DFT results

1. m-HfO2, Mg_Hf-W_Hf, charge -1, spin 1/2, about C1 symmetry, nucleus: Hf with 7 O at 2.04 to 2.24 Å, 3.48 Å from the atom with the most spin: HSE06 atomic spin population (Voronoi partitioning) 0.001 electrons, atomic d spin population ρd (PAW sphere) 0.001 electrons
2. 4H-SiC, B_Si-Be_Si, 4H polytype, charge 0, spin 1/2, on the hexagonal site of Si and the hexagonal site of Si, about C1 symmetry, nucleus: Si with 4 C at 1.86 to 1.93 Å, 1.86 Å from the atom with the most spin: r2SCAN on HSE06 geometries (remark: the cell is far too small for this state) atomic spin population (Voronoi partitioning) 0.001 electrons
3. diamond cubic Si, Au_Si-Mn_i, charge +1, spin 3/2, about C3v symmetry, nucleus: Si with 4 Si at 2.35 to 2.37 Å, 6.08 Å from the atom with the most spin, mean of 6 alike: DD-PBE0 on HSE06 geometries (remark: may be spin-contaminated; sensitive to the k-mesh) atomic spin population (Voronoi partitioning) -0.024 electrons
4. monoclinic ZrO2, Ga_Zr, charge +1, spin 1, about C1 symmetry, nucleus: Zr with 7 O at 2.06 to 2.27 Å, 3.72 Å from the atom with the most spin: r2SCAN on HSE06 geometries (remark: a lower, rearranged state exists) atomic spin population (Voronoi partitioning) -0.020 electrons